{"formula": "Pd2GeSi", "sg": "P4mm", "case": "applied [110]–[001] shear of +2.25%", "xc": "SevenNet-0 (machine-learned potential)", "energy relative to the unstrained cell [meV/atom]": -0.927, "shear stress [GPa]": -0.633}
{"formula": "B2 ZrRu", "sg": "Pm-3m", "case": "+2.4% biaxial strain in the (001) plane", "xc": "PET-OMAD-S (machine-learned potential)", "energy relative to the unstrained cell [meV/atom]": 22.30, "mean in-plane stress, positive in tension [GPa]": 8.725}
{"formula": "SnWO5", "sg": "Pmn2_1", "case": "-1.2% uniaxial deformation along [001]", "xc": "PET-OMat-S (machine-learned potential)", "remark": "doubtful", "energy relative to the unstrained cell [meV/atom]": 1.034, "uniaxial stress, positive in tension [GPa]": -1.887}
{"formula": "rock-salt indium monotelluride", "case": "-1% uniaxial deformation along [001]", "xc": "PET-OMat-S (machine-learned potential)", "energy relative to the unstrained cell [meV/atom]": 0.485, "uniaxial stress, positive in tension [GPa]": -0.528}
{"formula": "CdZnSSe", "sg": "R3m", "case": "ε_biax = +0.5% in the (0001) plane", "xc": "PET-OMat-S (machine-learned potential)", "energy relative to the unstrained cell [meV/atom]": 0.387, "mean in-plane stress, positive in tension [GPa]": 0.480}
{"formula": "InGaSSe", "sg": "P3m1", "case": "ε_biax = -1.2% in the (0001) plane", "xc": "MACE-MPA-0+D3(BJ) (machine-learned potential)", "energy relative to the unstrained cell [meV/atom]": 2.385, "mean in-plane stress, positive in tension [GPa]": -1.249}
{"formula": "Nb2O5", "sg": "Pbam", "case": "+1% uniaxial strain along [010]", "xc": "r2SCAN", "energy relative to the unstrained cell [meV/atom]": 0.060, "uniaxial stress, positive in tension [GPa]": 0.156}
{"formula": "shandite Ni3Pb2S2", "case": "ε_biax = +2% in the (0001) plane", "xc": "r2SCAN", "energy relative to the unstrained cell [meV/atom]": 3.949, "mean in-plane stress, positive in tension [GPa]": 1.868}
{"formula": "CdMgC2S6", "sg": "R-3", "case": "ε_biax = -0.5% in the (0001) plane", "xc": "PET-MAD-S 1.6 (machine-learned potential)", "energy relative to the unstrained cell [meV/atom]": 0.342, "mean in-plane stress, positive in tension [GPa]": -0.565}
{"formula": "hexagonal tungsten mononitride", "sg": "P-6m2", "case": "-0.75% uniaxial deformation along [11-20]", "xc": "MACE-MPA-0 (machine-learned potential)", "energy relative to the unstrained cell [meV/atom]": 0.972, "uniaxial stress, positive in tension [GPa]": -4.269}
{"formula": "mercury(II) oxide", "sg": "P3_221", "case": "-0.75% uniaxial deformation along [1-100]", "xc": "PBE+D3(BJ)", "energy relative to the unstrained cell [meV/atom]": 0.184, "uniaxial stress, positive in tension [GPa]": -0.278}
{"formula": "thallium bismuth selenide", "sg": "R-3m", "case": "ε_biax = -1.2% in the (0001) plane", "xc": "PET-OMAD-S (machine-learned potential)", "energy relative to the unstrained cell [meV/atom]": 1.458, "mean in-plane stress, positive in tension [GPa]": -0.650}
{"formula": "Sn2Pt2S4Te3Se", "case": "nanosheet, ε = +4.5% along the shortest lattice translation, zero transverse strain", "xc": "MACE-MPA-0 (machine-learned potential)", "energy relative to the unstrained cell [meV/atom]": 15.13, "uniaxial stress, positive in tension [N/m]": 2.524}
{"formula": "TiVCo2Si2", "sg": "P2_1/m", "case": "ε_biax = -1% in the (001) plane", "xc": "LDA", "energy relative to the unstrained cell [meV/atom]": 2.957, "mean in-plane stress, positive in tension [GPa]": -3.877}
{"formula": "SiO2", "sg": "P6222", "case": "+2% biaxial strain in the (11-20) plane", "xc": "non-SCC DFTB (tight binding)", "energy relative to the unstrained cell [meV/atom]": 7.055, "mean in-plane stress, positive in tension [GPa]": 4.351}
{"formula": "MnFe2CoNi8", "sg": "P4/mmm", "case": "uniaxial ε_[001] = -4.5%, ε⊥ = 0", "xc": "MEAM (force field)", "energy relative to the unstrained cell [meV/atom]": 20.97, "uniaxial stress, positive in tension [GPa]": -13.80}
{"formula": "LaIr2", "sg": "Fd-3m", "case": "-1.5% biaxial strain in the (001) plane", "xc": "PET-OMAD-S (machine-learned potential)", "energy relative to the unstrained cell [meV/atom]": 4.967, "mean in-plane stress, positive in tension [GPa]": -3.047}
{"formula": "MoSeTe", "sg": "P-6m2", "case": "-2% biaxial strain in the (0001) plane", "xc": "LDA", "energy relative to the unstrained cell [meV/atom]": 11.90, "mean in-plane stress, positive in tension [GPa]": -4.382}
{"formula": "GaAlAsSb", "sg": "R3m", "case": "uniaxial ε_[0001] = +1.5%, ε⊥ = 0", "xc": "PBEsol", "energy relative to the unstrained cell [meV/atom]": 2.042, "uniaxial stress, positive in tension [GPa]": 1.776}
{"formula": "BAlSb2", "sg": "P-4m2", "case": "uniaxial ε_[110] = +2.4%, ε⊥ = 0", "xc": "PBE", "energy relative to the unstrained cell [meV/atom]": 4.192, "uniaxial stress, positive in tension [GPa]": 2.352}
{"formula": "Ti3W4", "sg": "Fmmm", "case": "-0.8% uniaxial deformation along [001]", "xc": "PET-MAD-S 1.6 (machine-learned potential)", "energy relative to the unstrained cell [meV/atom]": 0.646, "uniaxial stress, positive in tension [GPa]": -1.603}
{"formula": "InGaO3 II", "case": "ε_biax = -4.5% in the (11-20) plane", "xc": "PET-OMat-S (machine-learned potential)", "energy relative to the unstrained cell [meV/atom]": 36.16, "mean in-plane stress, positive in tension [GPa]": -10.44}
{"formula": "aluminum antimonide", "sg": "F-43m", "case": "ε_biax = +1.5% in the (001) plane", "xc": "SevenNet-0 (machine-learned potential)", "energy relative to the unstrained cell [meV/atom]": 2.537, "mean in-plane stress, positive in tension [GPa]": 0.881}
{"formula": "SnSi6Ge7", "sg": "R3m", "case": "-1% uniaxial deformation along [0001]", "xc": "PET-MAD-S 1.6 (machine-learned potential)", "energy relative to the unstrained cell [meV/atom]": 0.974, "uniaxial stress, positive in tension [GPa]": -1.369}